We ran r2SCAN+rVV10 on a Fe substitutional on W (Fe_W) (site 1 of 3) in hexagonal W2SeTe3 (P-6m2) (1 in 12) and found that its net spin moment of the cell is 2.092 μB and its largest spin moment on one atom is 3.465 μB. When a Ga substitutional on Ni (Ga_Ni) in orthorhombic H2NiC2N4 (Pnnm) (1 in 4) is calculated with DFT-PBEsol, the net spin moment of the cell is 5 μB and the largest spin moment on one atom is 1.333 μB. When a Sn substitutional on As (Sn_As) (site 1 of 2) in monoclinic In7N2P3As2 (Cm) (25% Sn) is calculated with DFT-HSE06 (remark: doubtful), the net spin moment of the cell is 0.000 μB and the largest spin moment on one atom is 0.000 μB. When an Al substitutional on Sn (Al_Sn) in monoclinic Sr2CaSnTe4 (P2/m) (1 in 4) is calculated with DFT-PBEsol, the net spin moment of the cell is 0.999 μB and the largest spin moment on one atom is 0.338 μB.